DFT results

We ran HSE06 on V_O defect in amorphous In-Ga-Zn oxide, In/Ga/Zn = 3/1/1 (O site with 2 In + 1 Zn neighbours, averaged over 3 sites, EF = CBM, ½O2 reference) (remark: a learned potential made the glass; not checked against measurements; some of its traps are shallow in r2SCAN, and may ionise in a larger cell) and found that its formation energy in charge state 0 is 3.01 eV.
We ran r2SCAN+rVV10 on the reaction Hf(NMe2)4 → HfC8H24N4(H)* (in which the surface's O-H bond parts, with what it took from the surface in brackets; Hf(NMe2)4 = tetrakis(dimethylamido)hafnium) at a full inhibitor layer of trichloro(propyl)silane (bound by Si(nPr)Cl3 + H* → SiC3H7Cl2* + HCl; 2.5 per nm²) on amorphous HfO2 surface bearing 6.7 OH groups per nm² (simulation cell cross-section 1.19 nm²) (remark: one patch of a glass that a learned potential made) and found that its reacting N···H separation at the transition state is 1.38 Å and its reacting O···H separation at the transition state is 1.17 Å.